compound & case & functional & remark & result \\
\hline
α-cristobalite SiO$_2$(101) surface with 4.9 single silanol groups per nm² & band of the O-H stretch of OH bonded to La and Si (one mode per cell) at the reacting site before the step La-O-H* + HfCl4 → La-O-HfCl3* + HCl (earlier: LaCp3 binds at O-H and loses Cp as CpH, then H2O replaces the grafted group's Cp with OH, releasing CpH (twice)), 1.6 nm² cell & r2SCAN+rVV10 & other bonds also changed, which the equation doesn't show & mean length of the stretching bonds 0.965 Å; Cartesian force constant between the bond's two atoms (along the bond) 48.9 eV/Å² \\
hydroxylated monoclinic HfO2(-111), with 2.3 terminal OH and 2.3 bridging OH per nm² & band of the symmetric C-H stretch of CH2 bonded to Al and C (one mode per cell) at the reacting site after the step O-H* + AlEt3 → O-AlEt2* + C2H6, 1.3 nm² cell & DFT-PBEsol & the product may have lower forms & mean length of the stretching bonds 1.108 Å \\
hydroxylated (0001)-oriented wurtzite ZnO surface with 5.6 × 10¹⁴ bridging OH/cm² & band of the Zn-O stretch of O bonded to Hf and Zn (mixed with the Zn-O stretch of OH bonded to Hf and Zn; one mode per cell) at the reacting site after the step O-H* + HfCl4 → O-HfCl3* + HCl, 1.1 nm² cell & r2SCAN+rVV10 & the slab has an unscreened polarization field; the product may have lower forms & mean length of the stretching bonds 1.895 Å; Cartesian force constant between the bond's two atoms (along the bond) 9.3 eV/Å²; share of the named motion in the band 69 % \\
amorphous InGaZnO$_4$ with 6.9 OH/nm² & band of the antisymmetric C-H stretch of CH2 bonded to C and N (2 modes per cell) at the reacting site before the step O-SiH2(NEt2)* + H2O → O-SiH2(OH)* + HNEt2 (earlier: SiH2(NEt2)2 binds at O-H and loses NEt2 as HNEt2), 1.2 nm² cell & DFT-PBEsol & one small patch, and a learned potential made the glass & mean length of the stretching bonds 1.107 Å \\
(2×1)-reconstructed Si(001) with all other surface sites left bare & band of the Si-Cl stretch of Cl bonded to Si (one mode per cell) at the reacting site before the step Cl* + H* → HCl(g) (at the two atoms of one dimer (Si-Cl and C-H)), 2.4 nm² cell & DFT-PBEsol & - & mean length of the stretching bonds 2.080 Å \\
AlN(10$\bar{1}$0) surface with each top-layer Al capped by one NH$_2$ and each top-layer N by one H & band of the Al-N stretch of NH2 bonded to Al (mixed with the motion of the slab's own bonds; the lower in wavenumber of 2 such; 5 modes per cell) at the reacting site before the step N-H* + MoO2Cl2 → N-MoO2Cl* + HCl, 0.9 nm² cell & rev-vdW-DF2 & - & mean length of the stretching bonds 1.844 Å \\
bare Mo(110) & band of the Mo-N stretch of N bonded to two C and two Mo (mixed with the skeletal bend at N bonded to two C and two Mo; one mode per cell) at the reacting site after the step NMe2* → MeN=CH2* + H* (earlier: NMe2 is adsorbed alone), 1.1 nm² cell & rev-vdW-DF2 & the product may have lower forms & mean length of the stretching bonds 2.122 Å \\
(2×1)-O on W(110), 0.5 ML, threefold hollow adsorption & band of the C-H stretch of CH3 bonded to N (mixed with the symmetric C-H stretch of CH3 bonded to Si; the higher in wavenumber of 2 such; one mode per cell) at the reacting site after the step SiMe3(NMe2) → SiMe3* + NMe2*, 1.1 nm² cell & rev-vdW-DF2 & the product may have lower forms & mean length of the stretching bonds 1.106 Å \\
β-Si$_3$N$_4$(10$\bar{1}$0) functionalized with NH$_2$ at 4.5/nm² and NH at 4.5/nm² & band of the Hf-Cl stretch of Cl bonded to Hf (mixed with the wag of NH2 bonded to Si; the higher in wavenumber of 2 such; 2 modes per cell) at the reacting site after the step N-H* + HfCl4 → N-HfCl3* + HCl, 1.3 nm² cell & r2SCAN+rVV10 & the product may have lower forms & mean length of the stretching bonds 2.322 Å; Cartesian force constant between the bond's two atoms (along the bond) 15.0 eV/Å² \\
bare Ru(0001) & band of the symmetric C-H stretch of CH3 bonded to Al (one mode per cell) at the reacting site after the step AlMe2(OiPr) → AlMe(OiPr)* + Me*, 1.0 nm² cell & r2SCAN+rVV10 & the product may have lower forms & mean length of the stretching bonds 1.095 Å; Cartesian force constant between the bond's two atoms (along the bond) 29.8 eV/Å² \\
clean Ir(111) & band of the antisymmetric C-H stretch of CH3 bonded to N (2 modes per cell) at the reacting site before the step SiMe3* → SiMe2* + Me* (earlier: SiMe3(NMe2) dissociates at its bond to NMe2), 1.0 nm² cell & rev-vdW-DF2 & - & mean length of the stretching bonds 1.105 Å \\
hydroxylated α-Al2O3(0001), with 15.3 bridging OH per nm² & band of the antisymmetric Al-C stretch of CH3 bonded to Al (the lower in wavenumber of 2 such; 2 modes per cell) at the reacting site after the step O-SiMe3* + Al2Me6 → O-Al2Me5* + SiMe4 (earlier: SiMe3(NMe2) binds at O-H and loses NMe2 as HNMe2), 1.4 nm² cell & r2SCAN+rVV10 & the product may have lower forms & mean length of the stretching bonds 2.001 Å; Cartesian force constant between the bond's two atoms (along the bond) 9.7 eV/Å² \\